Simulation summary

S4 Se2 Zr3 [#164]
functional: DFT-HSE06
calculated band gap: 1.22 eV

O4 Si1 Sn1 [#65], -1.6% equibiaxial strain in (100)
functional: HSE06@PBE
calculated smallest direct gap: 3.928 eV